Computed values

| crystal | space group | case | functional | remark | electron work function [eV] |
|---|---|---|---|---|---|
| W | Im-3m | (12 5 5) surface, miscut from (211), without reconstruction | r²SCAN+rVV10 on rescaled PBEsol geometries | not checked against measurements; run without spin, though a magnetic state lies lower | 4.3 |